PET-MAD-S 1.6+D3(BJ) (machine-learned potential) gives a nanosheet of ordered InSe0.75S0.25 in Pm, no. 6 (2-layer) a cleavage energy of 0.3 J/m^2.

PET-OMat-S+D3(BJ) (machine-learned potential) gives a sheet of ZrPtSSe3 in Cm (1 layer) a cleavage energy of 0.4 J/m^2.

rVV10 gives a nanosheet of MnCoSe2 in P-4m2, no. 115 (4-layer) (remark: doubtful) a cleavage energy of 0.5 J/m^2.

r2SCAN+D3(BJ) gives a nanosheet of Ti2CF2 MXene (3-layer) a cleavage energy of 0.5 J/m^2.